Simulation summary

Q: What does GGA-PBEsol give for C<sub>3</sub>Si<sub>2</sub>Ti in I-4m2?
A: The lattice constant a is 3.143 Å, the lattice constant c is 13.58 Å, the density is 3.467 g/cm³, the mean distance to the nearest neighbour is 1.914 Å, the shortest distance from C to its first shell of neighbours is 1.890 Å and the longest distance from C to its first shell of neighbours is 2.012 Å.

Task: estimate the GGA-PBEsol result for HfTiN2 in P4/nmm (remark: without LO-TO splitting).
Answer: highest zone-center phonon frequency 632 cm⁻¹